Computed values

Crystal & Symmetry & Case & Functional & Volume [Å³ per atom] \\
\hline
TiMoTaC3 & P3m1 & at 8 GPa & PET-OMat-S (machine-learned potential) & 10 \\
In$_{3}$Mg & Pm$\bar{3}$m & - & hybrid DFT (HSE06) & 24 \\
CrHfZr$_{4}$N$_{6}$ & C2/m & - & DFT-PBEsol & 13 \\
copper cyanide (CuCN) & R3m & - & r2SCAN+D3(BJ) & 15 \\